Simulation summary

Formula & Space group & Method & CBM effective mass [mₑ] \\
\hline
ordered TlBr$_{0.2}$Cl$_{0.8}$ & #166 & r²SCAN+rVV10 & 0.35 \\